Calculated properties

formula; symmetry; system; theory; remark; result
polar orthorhombic (Pca21) ZrO2 with La on 6.25% of the cation sites, compensating vacancies on 1.56% of the O sites and uncompensated vacancies on 1.56% of the O sites; -; stress-free, one quasi-random Zr30La2O62 cell; DFT-r2SCAN; not checked against measurements; "lattice constant a 5.310 Å; lattice constant b 5.092 Å; lattice constant c 5.138 Å"
reaction MoO2(acac)2(g) + 3 H2O(g) → Mo(s) + 1/2 C2H4(g) + 9 HCHO(g); -; acac: acetylacetonate; RPBE//rev-vdW-DF2; this method missed its lab check, putting depositions too far uphill; "electronic reaction energy 10.27 eV; reaction free energy with each gas at 1 bar (200 °C) 5.14 eV; reaction free energy with each gas at 1 bar (300 °C) 4.24 eV; reaction free energy with each gas at 1 bar (400 °C) 3.34 eV"
gaseous ClO3; -; name: chlorine trioxide; ωB97X-D3(BJ); -; "Hirshfeld charge on the Cl atom 0.62 e; Hirshfeld charge on each O atom -0.21 e; Hirshfeld spin population on the Cl atom 0.31; Hirshfeld spin population on each O atom 0.23"
decomposition of surface-bound CN into carbon and N adatoms on Ir(111); -; -; harmonic transition-state theory on optB88-vdW//rev-vdW-DF2; the same calculation in rev-vdW-DF2 missed its lab check on barriers; "log10 of the forward rate constant in s⁻¹ (200 °C) -4.7; log10 of the forward rate constant in s⁻¹ (300 °C) -1.8; log10 of the forward rate constant in s⁻¹ (400 °C) 0.3; log10 of the backward rate constant in s⁻¹ (300 °C, per site at unit coverages) -4.0"
ZnInGaO₄; R3m; titanium-for-zinc substitution, with the pure elements as reservoirs; DFT-HSE06; "a hybrid suits this metal reservoir poorly; not checked against measurements"; "formation energy with Fermi level in mid gap -6.27 eV; most stable charge with Fermi level in mid gap 2 e; formation energy with Fermi level at valence band top (charge +2) -9.31 eV"
HfSiO₄ in the amorphous state; -; reaction Hf-O + H2 → Hf-H + H-O of one molecule with one Hf-O bond, at one 2.07 Å bond picked as typical, with the attacked Hf bonded to 6 O, and the leaving O to 1 Si and 2 Hf at angles of 100° and 141° to the bond; rev-vdW-DF2 on r²SCAN+rVV10 geometries; "the same calculation in r2SCAN+rVV10 missed its lab check on reaction energies; a learned potential made the glass; other bonds change too; the search is unsure in glasses with a metal; the attacked bond doesn't fully break"; reaction energy (from the free gas and the empty glass, negative if favourable) 1.46 eV
gaseous ZrCl3(OCH2CF3); -; name: trichloro(2,2,2-trifluoroethoxo)zirconium; ωB97X-D3(BJ); -; zero-point energy 1.406 eV
clean Cu(111); -; "bis(ethylcyclopentadienyl)ruthenium adsorbed on a full inhibitor layer of ethanethiol (bound by EtSH → C2H5S* + ½ H2; 6.1 per nm²), less one molecule per cell,, 1.48 nm² cell"; transition-state theory on rev-vdW-DF2//r²SCAN+rVV10; "not checked against measurements; with estimated vibrations"; "Arrhenius activation energy of molecular desorption (250 °C) 0.57 eV; log10 of the rate constant of molecular desorption in s⁻¹ (150 °C) 11.5; log10 of the rate constant of molecular desorption in s⁻¹ (250 °C) 12.8"
clean AlAs(110); -; "gain peak (mostly the umbrella of CH3 bonded to C; the higher in wavenumber of 2 such) in the infrared difference spectrum (after less before, reacting groups only, field normal to the surface, 20 cm-1 line width) of the step AsH2C(CH3)3(g) → AsHC(CH3)3* + H* (at two bonded surface atoms (bare Al and bare As)), 1.4 nm² cell"; r²SCAN+rVV10; "not checked against measurements; the product may have lower forms"; infrared intensity gained (per cell, as that of one line of the same height) 1.1 km/mol
gas-phase dissociative electron attachment e⁻ + ScCl2(SMe) → ScCl(SMe)⁻ + Cl; -; -; r²SCAN-D4//ωB97X-D3(BJ); not checked against measurements; thermochemical threshold energy at 0 K 4.13 eV
saddle point of the gas-phase WF₆ + SiH(NH₂)₃ → WHF₅ + SiF(NH₂)₃ reaction; -; "singlet path; second reactant: a molecular model of a hydride on nitride; surface modeled: silicon nitride"; ωB97X-D3(BJ); -; "magnitude of the imaginary frequency 104 cm-1; W-Si distance (additional bond between the two reactants) 3.09 Å; W-Si Mayer bond order (additional bond between the two reactants) 0.18; total Hirshfeld charge on the first reactant's atoms -0.18 e"
ligand substitution in aqueous medium according to [Cu(H₂O)₄]⁺ + CHO₂⁻ → [Cu(CHO₂)(H₂O)₂] + 2 H₂O; -; ligand, in any protonation state: formate; DLPNO-CCSD(T)/CBS//B3LYP-D4 plus ωB97M-V/SMD solvation with no outer waters; "the same calculation in ωB97M-V/SMD missed its lab check; the method's mean absolute error on like measurements is 9.5 log units"; log10 of the binding constant at 25 °C 8.5
monoclinic ZrO2; P21/c; C on O's site next to C on O's site, charge +4, at a 3-fold site of O, C1 symmetry, local vibrational mode: the 2nd highest of 3; DFT-r2SCAN; its lab check passed, but had no case like this; isotope shift of the harmonic wavenumber (¹³C in place of ¹²C at both of the defect's C) -30.0 cm-1
Si; Fd-3m; cleavage through a sheet of Bi on Si sites in the (111) plane, 1.95 Bi per nm² or 1 per 4 primitive cells of the plane, neutral cell, cut between atomic planes 2.36 Å apart; PBEsol on rescaled r²SCAN geometries; "not checked against measurements; may be of another magnetic state"; "change in the rigid work of separation per Bi atom (from the pure crystal's) -1.67 eV; peak traction (in rigid separation, estimated at r2SCAN's peak opening) 18.3 GPa; relative change in the peak traction (from the pure crystal's, estimated at r2SCAN's peak opening) -14.6 %"
IrAl; Pm-3m; interstitial N, most stable site, N taken from NH3 with release of H2; PBEsol on rescaled r²SCAN geometries; "not checked against measurements; the real crystal is probably full of vacancies, unlike this ideal one"; "solution energy (without zero-point energy) 4.17 eV; solution energy (with zero-point energy from r2SCAN) 3.77 eV"
NbI on Si-terminated NbSi₂(101̄2); -; -; rev-vdW-DF2; -; "net Bader charge on the adsorbate 0.49 e; work function change on adsorption (one adsorbate per 1.53 nm²) 0.10 eV; highest harmonic wavenumber of the adsorbate 265 cm-1"